Simulation summary

formula	case	functional	remark	forward reaction barrier from the adsorbed state [eV]	relative energy of the transition state (zero = separated reactants) [eV]	energy barrier of the reverse surface reaction, from adsorbed products [eV]	energetic span of the reaction path, desorption included (largest rise from any state to a later one) [eV]
α-cristobalite SiO2(101) with 4.9 Q3 silanols (single Si-OH) per nm²	reaction O-Ni(acac)* + H2 → O-NiH* + Hacac (co-reactant's ligand exchange; following O-H* + Ni(acac)2 → O-Ni(acac)* + Hacac; the grafted Ni is bonded to one O and one OH of the surface), 1.63 nm² supercell	RPBE//r²SCAN+rVV10	r2SCAN+rVV10 missed its lab check on barriers	1.36	1.47	0.28	1.47